Simulation summary

At the r2SCAN level, Rb4SiO4 [P-1] (remark: doubtful) shows a hole mass (harmonic mean over directions) of 5.041 m_e.
According to HSE06, orthorhombic SrCuSn2 [Cmcm] (remark: doubtful: it includes the strain energy of another functional's geometry) has a formation energy of -0.4 eV per atom.
At the vdW-DF level, a neutral V vacancy in ZrTi2VN4 [F222] (32-atom cell, from the pure elements) (remark: doubtful: it includes the strain energy of another functional's geometry) shows a formation energy of 0.9 eV.
At the r2SCAN level, Nb on the W site (Nb_W) in a sheet of WMoSSe3 (1-in-6 replacement) shows a lattice constant a of 3.295 Å, a lattice constant b of 5.701 Å, a height between the outermost atoms of 3.404 Å, a mean distance from the doped site to its 6 nearest neighbours of 2.555 Å and a change in area per atom of 0.616 %.